Computed values

Formula, Method, C–H bond length in the adsorbate [Å]
CH4 adsorbed on the Co(0001) surface, rev-vdW-DF2, 1.10
Mo(N(CH3)2)4 adsorbed on Mo(111), rev-vdW-DF2, 1.15
MoHCp2 adsorbed on Mo/N-terminated β-Mo2N(001), rev-vdW-DF2, 1.14